DFT results

Q: What does r2SCAN meta-GGA give for YNi<sub>2</sub>B<sub>2</sub> (space group C2/c)?
A: The shear modulus is 74 GPa and the Young modulus is 194 GPa.

Task: estimate the r2SCAN meta-GGA result for Na<sub>2</sub>TlFe<sub>3</sub>O<sub>6</sub> (space group P1).
Answer: largest atom-resolved magnetic moment 3.55 μ_B, μ_0M_s 0.00 T and lowest energy among non-FM spin configurations, referenced to FM -364 meV per magnetic atom

Q: What does an independent-particle absorption spectrum (r2SCAN, shifted to G0W0's gap) give for BaZnAsF (space group P4/nmm) (gap: G0W0, wavelength: 808, thickness: 500)?
A: The theoretical absorption onset relative to the band gap is 1.56 eV, the optical constant n at 808 nm is 2.72 and the optical anisotropy Δn (808 nm) is 0.300.

Task: estimate the DFT (PBE) result for MnSiB (space group Cmcm).
Answer: formation energy -0.22 eV atom⁻¹